Simulation summary

vdW-DF-cx gives Mo1 Rh2 Zn1 [P4/mmm] a lowest zone-center optical phonon frequency (negative if imaginary) of 135.1 cm⁻¹. HSE06 hybrid DFT predicts that Ba3OS2 [P-3m1] (+2.4% uniaxial strain along [1-100], other dimensions held) has a lowest zone-center optical phonon frequency (negative if imaginary) of -38.95 cm⁻¹. r2SCAN meta-GGA gives As1 B4 N2 P1 [P3m1] (P = 12 GPa) a lowest zone-center optical phonon frequency (negative if imaginary) of 137.3 cm⁻¹. DFT (PBEsol) gives Fe1 Pd1 [I4₁/amd] (-0.5% (001) biaxial strain) a lowest zone-center optical phonon frequency (negative if imaginary) of 163.7 cm⁻¹.